At the RPBE level, the MnP-type NiSi (101) twin boundary with Cu in place of Ni (solute coverage 0.99 atoms/nm²) (remark: not checked against measurements; a lower structure may exist) shows a segregation energy from the same sort of site in bulk NiSi (negative if bound) (most stable site) of -0.43 eV.